Computed values

compound	system	method	atomic shift from the bulk-truncated position perpendicular to the vicinal plane (positive toward the vacuum) [Å]	average change from bulk in the lengths of bonds to neighboring atoms [%]
MoSi₂	[11̄1] step on the (110) surface, C11b structure, unreconstructed, one layer high, from the vicinal (4 3 -1) surface with terraces 13.7 Å wide, lowest-energy edge termination in PBEsol at midway chemical potentials, whose least coordinated atom is Si with 5 neighbours, stoichiometric, for the Si atom with 5 neighbours within 3.13 Å	PBEsol	-0.07	-2.9